Calculations on Sr$_2$NiSeO$_6$ (I4/m, no. 87) with SevenNet-0+D3(BJ) (machine-learned potential) (remark: not the ground state; without LO-TO splitting) yield a highest Γ-point phonon frequency of 726 cm⁻¹.

With PBEsol+DMFT, we obtain for ZrTiZnGa (I$\bar{4}$m2, no. 119) (under biaxial strain of -1.2% in the (001) plane) a largest paramagnetic-state d-shell local moment at long times of 0.308 μ_B, a max. d-shell μ$_{inst}$ of 1.679 μ_B and a quasiparticle mass renormalisation of 1.191.